* ZnFeTi(PO₄)₃ (R3c): r²SCAN+U and HSE06 static permittivity 12
* Zn₂Si₂SbAs₃ (C2): r²SCAN static permittivity 14
* BiGaS₃ (Ama2): r²SCAN and r²SCAN+rVV10 static permittivity 16
* Cs₂MnS₂ (Ibam): r²SCAN+rVV10 and HSE06 static permittivity 8
* CaVO₂ (R-3m): r²SCAN+U and HSE06 static permittivity 10
* Ta2O5 (Pbam): r²SCAN static permittivity 13; vs measured: Ta2O5 (amorphous): static permittivity = 25
* praseodymium cuprate (Pr₂CuO₄) (Cmce): r²SCAN and HSE06 static permittivity 44
* Na₂Ge₂S₅ (Cmcm): r²SCAN static permittivity 10
* ZnNiTiO₄ (Imma): r²SCAN+U and HSE06 static permittivity 39
* CuInHfSe2S (Cmcm): r²SCAN static permittivity 53
* SrCa₄O₅ (C2/m): r²SCAN static permittivity 15
* YSnF7 (P21/c): r²SCAN static permittivity 6